Simulation summary

crystal, case, functional, result
aqueous [Hf(C2O4)2(OH)2(H2O)]²⁻, "pentagonal bipyramidal, singlet, ligand bound by 4 carboxyl O; ligand, in any protonation state: oxalate", ωB97M-V/SMD//B3LYP-D4 with no outer waters, lowest Hf–O(carboxyl) Wiberg bond index 0.41; greatest Wiberg BO of any Hf–O(carboxy) bond 0.47; Wiberg index for the hafnium–hydroxide bond 0.77; Wiberg bond order between Hf and coordinated water 0.32
aqueous species Hf(C2H3O2)(OH)2(H2O)4⁺, "distorted dodecahedral, singlet, ligand bound by 2 carboxyl O; ligand, in any protonation state: acetate", ωB97M-V/SMD//B3LYP-D4 with no outer waters, lowest Hf–O(carboxyl) Wiberg bond index 0.31; greatest Wiberg BO of any Hf–O(carboxy) bond 0.36; smallest Hf–O(hydroxide) Wiberg bond index (WBI) 0.81; Hf–OH Wiberg bond order (highest value) 0.83; Hf–O_w Wiberg bond index (min) 0.29; WBI_max(Hf–OH₂) 0.34